r²SCAN ΔSCF on r²SCAN+rVV10 geometries run on bare Pt(111), Cl atom (in Cl3Ti; bonded to Ti, and to Pt of the surface; one of 2 alike) of the adsorbed product of the step TiCl4 → TiCl3* + Cl*, coverage 0.94 per nm² (remark: not checked against measurements; the program warned about the relaxation's electronic state; the product may have lower forms) finished: core-level Cl 2p3/2 binding-energy shift (relative to Cl bonded to Ti in gaseous TiCl4, after adding the adsorbate-free surface's work function) = -2.08 eV, initial-state part of the Cl 2p3/2 shift (relative to Cl bonded to Ti in gaseous TiCl4, after adding the adsorbate-free surface's work function) = 0.51 eV, final-state (screening) part of the Cl 2p3/2 shift (relative to Cl bonded to Ti in gaseous TiCl4, after adding the adsorbate-free surface's work function) = -2.59 eV
HSE06 ΔSCF on r²SCAN+rVV10 geometries run on (101) surface of α-cristobalite SiO2 with a single-silanol density of 4.9 nm⁻², Cl atom (in CH3Cl3W; bonded to W; accepting an H bond from O; one of 3 alike) of the adsorbed product of the step O-WCl4* + AlMe3 → O-WMeCl3* + AlMe2Cl (earlier: WCl5 binds at O-H and loses Cl as HCl), adsorption density 0.61 nm⁻² (remark: not checked against measurements; the product may have lower forms) finished: core-level Cl 2p3/2 binding-energy shift (relative to Cl bonded to H in gaseous HCl) = -2.89 eV
r²SCAN ΔSCF on r²SCAN+rVV10 geometries run on 0.25 ML O(hcp)/Ru(0001)-(2×2), Cl atom (bonded to 3 Ru of the surface; one of 2 alike) of reacted WCl6 (split into Cl4W (on O and Ru) and 2 × Cl (on Ru)), adsorption density 0.99 nm⁻² (remark: not checked against measurements; other products may be lower) finished: core-level Cl 2p3/2 binding-energy shift (relative to Cl bonded to W in gaseous WCl6, after adding the adsorbate-free surface's work function) = -2.14 eV, initial-state part of the Cl 2p3/2 shift (relative to Cl bonded to W in gaseous WCl6, after adding the adsorbate-free surface's work function) = 0.30 eV, final-state (screening) part of the Cl 2p3/2 shift (relative to Cl bonded to W in gaseous WCl6, after adding the adsorbate-free surface's work function) = -2.44 eV
HSE06 ΔSCF on r²SCAN+rVV10 geometries run on clean, dimerized Si0.5Ge0.5(100) with p(2x2) dimer buckling, Cl atom (bonded to Ta; Cl-Ta 2.31 Å; one of 3 alike) of intact adsorbed TaCl5, adsorption density 0.82 nm⁻² (remark: not checked against measurements; one random arrangement of the alloy; partly dissociated, with a bond stretched by over 18%; less sure, as electrons probably drifted into a level that the hole pulls down) finished: core-level Cl 2p3/2 binding-energy shift (relative to Cl bonded to Ta in gaseous TaCl5, a mean over 5 such atoms) = -1.91 eV
HSE06 ΔSCF on r²SCAN+rVV10 geometries run on Si(100)-(2×1), with one NH2 and one H on each dimer, and every NH2 on the same side of the row, Cl atom (in ClH2Si; bonded to Si; accepting an H bond from N) of the adsorbed product of the step N-H* + SiH2Cl2 → N-SiH2Cl* + HCl, coverage 0.85 per nm² (remark: not checked against measurements; the product may have lower forms) finished: core-level Cl 2p3/2 binding-energy shift (relative to Cl bonded to Si in gaseous SiH2Cl2) = -2.23 eV
r²SCAN ΔSCF on r²SCAN+rVV10 geometries run on bare Pnma-NiSi(010) (shortest cell edge along b), Cl atom (bonded to In, and to Ni of the surface) of intact adsorbed InCl3, adsorption density 0.89 nm⁻² (remark: not checked against measurements; the thin slab distorts; the surface is metastable, as it has a lower form; partly dissociated, with a bond stretched by over 18%; at best metastable, as a reacted form is lower) finished: core-level Cl 2p3/2 binding-energy shift (relative to Cl bonded to In in gaseous InCl3, after adding the adsorbate-free surface's work function) = -2.95 eV, initial-state part of the Cl 2p3/2 shift (relative to Cl bonded to In in gaseous InCl3, after adding the adsorbate-free surface's work function) = -0.23 eV, final-state (screening) part of the Cl 2p3/2 shift (relative to Cl bonded to In in gaseous InCl3, after adding the adsorbate-free surface's work function) = -2.72 eV
PBEsol ΔSCF on r²SCAN+rVV10 geometries run on amorphous HfO2 bearing 6.7 OH groups per square nanometer, Cl atom (in Cl4Ta; bonded to Ta; accepting an H bond from O) of the adsorbed product of the step O-H* + TaCl5 → O-TaCl4* + HCl, adsorption density 0.84 nm⁻² (remark: not checked against measurements; one small patch, and a learned potential made the glass; the product may have lower forms) finished: core-level Cl 2p3/2 binding-energy shift (relative to Cl bonded to Ta in gaseous TaCl5, a mean over 5 such atoms) = -3.23 eV
HSE06 ΔSCF on r²SCAN+rVV10 geometries run on β-Si3N4(0001) slab terminated by 6.0 OH and 6.0 NH per square nanometer of surface, Cl atom (bonded to B; accepting 2 H bonds from O) of intact adsorbed BCl3, adsorption density 0.67 nm⁻² (remark: not checked against measurements; the surface is metastable, as it has a lower form; a bond of the surface opens) finished: core-level Cl 2p3/2 binding-energy shift (relative to Cl bonded to B in gaseous BCl3) = -2.64 eV
r²SCAN ΔSCF on r²SCAN+rVV10 geometries run on Cu(100) (clean surface), Cl atom (bonded to 4 Cu of the surface) of the adsorbed product of the step SiH2Cl2 → SiH2Cl* + Cl*, adsorption density 0.99 nm⁻² (remark: not checked against measurements; the product may have lower forms) finished: core-level Cl 2p3/2 binding-energy shift (relative to Cl bonded to Si in gaseous SiH2Cl2, after adding the adsorbate-free surface's work function) = -3.16 eV, initial-state part of the Cl 2p3/2 shift (relative to Cl bonded to Si in gaseous SiH2Cl2, after adding the adsorbate-free surface's work function) = 0.27 eV, final-state (screening) part of the Cl 2p3/2 shift (relative to Cl bonded to Si in gaseous SiH2Cl2, after adding the adsorbate-free surface's work function) = -3.43 eV
r²SCAN ΔSCF on r²SCAN+rVV10 geometries run on Ta(110) (clean surface), Cl atom (bonded to Mo, and to 3 Ta of the surface; one of 4 alike) of intact adsorbed MoCl5, adsorption density 0.81 nm⁻² (remark: not checked against measurements; at best metastable, as a reacted form is lower) finished: core-level Cl 2p3/2 binding-energy shift (relative to Cl bonded to H in gaseous HCl, after adding the adsorbate-free surface's work function) = -2.52 eV, initial-state part of the Cl 2p3/2 shift (relative to Cl bonded to H in gaseous HCl, after adding the adsorbate-free surface's work function) = 1.86 eV, final-state (screening) part of the Cl 2p3/2 shift (relative to Cl bonded to H in gaseous HCl, after adding the adsorbate-free surface's work function) = -4.38 eV
RPBE ΔSCF on r²SCAN+rVV10 geometries run on Ir(111), with a quarter layer of O in fcc hollows (2×2), Cl atom (bonded to Ta, and to Ir of the surface; one of 2 alike) of intact adsorbed TaCl5, coverage 0.98 per nm² (remark: not checked against measurements; at best metastable, as a reacted form is lower; a bond of the surface opens) finished: core-level Cl 2p3/2 binding-energy shift (relative to Cl bonded to Ta in gaseous TaCl5, a mean over 5 such atoms, after adding the adsorbate-free surface's work function) = -2.43 eV
PBEsol ΔSCF on r²SCAN+rVV10 geometries run on Pd(111) (clean surface), Cl atom (in Cl3Si; bonded to Si, and to Pd of the surface) of reacted Si2Cl6 (split into Cl3Si (on Pd), 2 × Cl (on Pd) and ClSi (on Pd)), adsorption density 0.95 nm⁻² (remark: not checked against measurements; other products may be lower) finished: core-level Cl 2p3/2 binding-energy shift (relative to Cl bonded to Si in gaseous Si2Cl6, after adding the adsorbate-free surface's work function) = -2.79 eV
r²SCAN ΔSCF on r²SCAN+rVV10 geometries run on bare Mo(110), Cl atom (in Cl4Ta; bonded to Ta, and to Mo of the surface; one of 2 alike) of the adsorbed product of the step TaCl5 → TaCl4* + Cl*, coverage 0.89 per nm² (remark: not checked against measurements; the product may have lower forms) finished: core-level Cl 2p3/2 binding-energy shift (relative to Cl bonded to Ta in gaseous TaCl5, a mean over 5 such atoms, after adding the adsorbate-free surface's work function) = -2.23 eV, initial-state part of the Cl 2p3/2 shift (relative to Cl bonded to Ta in gaseous TaCl5, a mean over 5 such atoms, after adding the adsorbate-free surface's work function) = 0.08 eV, final-state (screening) part of the Cl 2p3/2 shift (relative to Cl bonded to Ta in gaseous TaCl5, a mean over 5 such atoms, after adding the adsorbate-free surface's work function) = -2.31 eV
PBEsol ΔSCF on r²SCAN+rVV10 geometries run on bare (-111) surface of monoclinic ZrO2, Cl atom (bonded to Ta; Cl-Ta 2.31 Å; one of 2 alike) of intact adsorbed TaCl5, adsorption density 0.75 nm⁻² (remark: not checked against measurements) finished: core-level Cl 2p3/2 binding-energy shift (relative to Cl bonded to Ta in gaseous TaCl5, a mean over 5 such atoms) = -1.91 eV
r²SCAN ΔSCF on r²SCAN+rVV10 geometries run on Al(111) (clean surface), Cl atom (bonded to Ta, and to Al of the surface; Cl-Ta 2.46 Å, Cl-surface Al 2.59 Å) of intact adsorbed TaCl5, adsorption density 0.91 nm⁻² (remark: not checked against measurements) finished: core-level Cl 2p3/2 binding-energy shift (relative to Cl bonded to Ta in gaseous TaCl5, a mean over 5 such atoms, after adding the adsorbate-free surface's work function) = -3.53 eV, initial-state part of the Cl 2p3/2 shift (relative to Cl bonded to Ta in gaseous TaCl5, a mean over 5 such atoms, after adding the adsorbate-free surface's work function) = -1.06 eV, final-state (screening) part of the Cl 2p3/2 shift (relative to Cl bonded to Ta in gaseous TaCl5, a mean over 5 such atoms, after adding the adsorbate-free surface's work function) = -2.47 eV
HSE06 ΔSCF on r²SCAN+rVV10 geometries run on bare, unpassivated (101) surface of the anatase polymorph of TiO2, Cl atom (bonded to Zr, and to Ti of the surface; one of 3 alike) of intact adsorbed ZrCl4, adsorption density 0.86 nm⁻² (remark: not checked against measurements) finished: core-level Cl 2p3/2 binding-energy shift (relative to Cl bonded to Zr in gaseous ZrCl4) = -2.16 eV
PBEsol ΔSCF on r²SCAN+rVV10 geometries run on fluorinated wurtzite ZnO(10-10) with 11.9 F per nm², Cl atom (in Cl3Si; bonded to Si; one of 3 alike) of reacted SiCl4 (split into Cl3Si (on O) and Cl (on Zn)), adsorption density 0.75 nm⁻² (remark: not checked against measurements; the surface is metastable, as it has a lower form; other products may be lower) finished: core-level Cl 2p3/2 binding-energy shift (relative to Cl bonded to Si in gaseous SiCl4) = -0.15 eV
PBEsol ΔSCF on r²SCAN+rVV10 geometries run on hydroxylated α-Al2O3(0001) termination with 15.3 μ-OH/nm², Cl atom (bonded to Al; accepting an H bond from O; Cl-Al 2.19 Å; one of 3 alike) of intact adsorbed Al2Cl6, adsorption density 0.73 nm⁻² (remark: not checked against measurements; partly dissociated, with a bond stretched by over 18%) finished: core-level Cl 2p3/2 binding-energy shift (relative to Cl bonded to Al in gaseous Al2Cl6) = -3.92 eV
PBEsol ΔSCF on r²SCAN+rVV10 geometries run on clean TiN(100), Cl atom (bonded to Si, and to Ti of the surface; one of 2 alike) of intact adsorbed SiCl2, adsorption density 0.86 nm⁻² (remark: not checked against measurements) finished: core-level Cl 2p3/2 binding-energy shift (relative to Cl bonded to Si in gaseous SiCl2, after adding the adsorbate-free surface's work function) = -3.37 eV
PBEsol ΔSCF on r²SCAN+rVV10 geometries run on bare GaN(10-10), Cl atom (bonded to Si; Cl-Si 2.03 Å) of intact adsorbed Si2Cl6, coverage 1.01 per nm² (remark: not checked against measurements; partly dissociated, with a bond stretched by over 18%; at best metastable, as a reacted form is lower) finished: core-level Cl 2p3/2 binding-energy shift (relative to Cl bonded to Si in gaseous Si2Cl6) = -1.19 eV
HSE06 ΔSCF on r²SCAN+rVV10 geometries run on bare 4H-polytype SiC(11-20), Cl atom (in ClH2Si; bonded to Si, and to Si of the surface) of reacted SiH2Cl2 (split into ClH2Si (on C and Si) and Cl (on Si)), adsorption density 0.93 nm⁻² (remark: not checked against measurements; other products may be lower) finished: core-level Cl 2p3/2 binding-energy shift (relative to Cl bonded to Si in gaseous SiH2Cl2) = -0.41 eV
r²SCAN ΔSCF on r²SCAN+rVV10 geometries run on bare β-Ga2O3(010), Cl atom (bonded to 2 Ga of the surface) of reacted SiHCl3 (split into Cl2HSi (on Ga and O) and Cl (on Ga)), coverage 0.73 per nm² (remark: not checked against measurements; the surface is metastable, as it has a lower form; other products may be lower) finished: core-level Cl 2p3/2 binding-energy shift (relative to Cl bonded to Si in gaseous SiHCl3) = -1.13 eV, initial-state part of the Cl 2p3/2 shift (relative to Cl bonded to Si in gaseous SiHCl3) = 0.54 eV, final-state (screening) part of the Cl 2p3/2 shift (relative to Cl bonded to Si in gaseous SiHCl3) = -1.67 eV
HSE06 ΔSCF on r²SCAN+rVV10 geometries run on AlN(0001), with three F for every four top Al atoms, Cl atom (bonded to Al) of intact adsorbed AlCl3, coverage 1.00 per nm² (remark: not checked against measurements; the slab has an unscreened polarization field; partly dissociated, with a bond stretched by over 18%; at best metastable, as a reacted form is lower; a bond of the surface opens) finished: core-level Cl 2p3/2 binding-energy shift (relative to Cl bonded to Al in gaseous AlCl3) = -1.18 eV
HSE06 ΔSCF on r²SCAN+rVV10 geometries run on Ge(100)-(2×1), with one H on each dimer atom, Cl atom (bonded to Hf; one of 4 alike) of intact adsorbed HfCl4, coverage 0.78 per nm² (remark: not checked against measurements) finished: core-level Cl 2p3/2 binding-energy shift (relative to Cl bonded to Hf in gaseous HfCl4) = -1.86 eV
r²SCAN ΔSCF on r²SCAN+rVV10 geometries run on bare θ-TaN(0001), ending in Ta, Cl atom (bonded to 3 Ta of the surface; one of 2 alike) of reacted HfCl4 (split into Cl2Hf (on Ta) and 2 × Cl (on Ta)), adsorption density 1.12 nm⁻² (remark: not checked against measurements; the surface is metastable, as it has a lower form; other products may be lower) finished: core-level Cl 2p3/2 binding-energy shift (relative to Cl bonded to Hf in gaseous HfCl4, after adding the adsorbate-free surface's work function) = -0.74 eV, initial-state part of the Cl 2p3/2 shift (relative to Cl bonded to Hf in gaseous HfCl4, after adding the adsorbate-free surface's work function) = 2.15 eV, final-state (screening) part of the Cl 2p3/2 shift (relative to Cl bonded to Hf in gaseous HfCl4, after adding the adsorbate-free surface's work function) = -2.89 eV
PBEsol ΔSCF on r²SCAN+rVV10 geometries run on W(110) (clean surface), Cl atom (bonded to 3 W of the surface) of reacted SiCl2 (split into ClSi (on W) and Cl (on W)), adsorption density 0.88 nm⁻² (remark: not checked against measurements; other products may be lower) finished: core-level Cl 2p3/2 binding-energy shift (relative to Cl bonded to Si in gaseous SiCl2, after adding the adsorbate-free surface's work function) = -1.57 eV
RPBE ΔSCF on r²SCAN+rVV10 geometries run on bare Co(0001), Cl atom (bonded to 3 Co of the surface) of the adsorbed product of the step TiCl4 → TiCl3* + Cl*, coverage 1.19 per nm² (remark: not checked against measurements; the product may have lower forms) finished: core-level Cl 2p3/2 binding-energy shift (relative to Cl bonded to Ti in gaseous TiCl4, after adding the adsorbate-free surface's work function) = -2.47 eV
PBEsol ΔSCF on r²SCAN+rVV10 geometries run on pristine CoSi2(111) terminated by a complete Si–Co–Si triple layer, Cl atom (in Cl2MoO; bonded to Mo) of reacted MoOCl4 (split into Cl2MoO (on Co and Si), Cl (on Si) and Cl (on Co and Si)), adsorption density 0.91 nm⁻² (remark: not checked against measurements; other products may be lower) finished: core-level Cl 2p3/2 binding-energy shift (relative to Cl bonded to Mo in gaseous MoOCl4, after adding the adsorbate-free surface's work function) = -2.72 eV
PBEsol ΔSCF on r²SCAN+rVV10 geometries run on Rh(111) (clean surface), Cl atom (bonded to W, and to Rh of the surface; one of 2 alike) of intact adsorbed WCl5, adsorption density 1.01 nm⁻² (remark: not checked against measurements; includes a rearrangement of the slab; may be in another magnetic state; at best metastable, as a reacted form is lower) finished: core-level Cl 2p3/2 binding-energy shift (relative to Cl bonded to H in gaseous HCl, after adding the adsorbate-free surface's work function) = -3.43 eV
r²SCAN ΔSCF on r²SCAN+rVV10 geometries run on amorphous InGaZnO4 bearing 6.9 OH groups per square nanometer, Cl atom (in Cl2Zr; bonded to Zr) of the adsorbed product of the step O-H* + O-ZrCl3* → (O)2ZrCl2* + HCl (earlier: ZrCl4 binds at O-H and loses Cl as HCl), adsorption density 0.86 nm⁻² (remark: not checked against measurements; one small patch, and a learned potential made the glass; the surface is metastable, as it has a lower form; the product may have lower forms) finished: core-level Cl 2p3/2 binding-energy shift (relative to Cl bonded to Zr in gaseous ZrCl4) = -3.35 eV, initial-state part of the Cl 2p3/2 shift (relative to Cl bonded to Zr in gaseous ZrCl4) = -2.50 eV, final-state (screening) part of the Cl 2p3/2 shift (relative to Cl bonded to Zr in gaseous ZrCl4) = -0.85 eV
PBEsol ΔSCF on r²SCAN+rVV10 geometries run on bare C54-TiSi2(001), Cl atom (bonded to Ti of the surface; one of 2 alike) of reacted MoCl5 (split into Cl3Mo (on Si and Ti) and 2 × Cl (on Ti)), coverage 0.64 per nm² (remark: not checked against measurements; the thin slab distorts; the surface is metastable, as it has a lower form; may be in another magnetic state; other products may be lower) finished: core-level Cl 2p3/2 binding-energy shift (relative to Cl bonded to H in gaseous HCl, after adding the adsorbate-free surface's work function) = -5.63 eV
HSE06 ΔSCF on r²SCAN+rVV10 geometries run on bixbyite-phase In2O3(111) after hydroxylation, with 3.4 OH/nm² in bridging positions, Cl atom (in AlCl2; bonded to Al) of the adsorbed product of the step O-H* + AlCl3 → O-AlCl2* + HCl, adsorption density 0.56 nm⁻² (remark: not checked against measurements; the product may have lower forms) finished: core-level Cl 2p3/2 binding-energy shift (relative to Cl bonded to Al in gaseous AlCl3) = -3.22 eV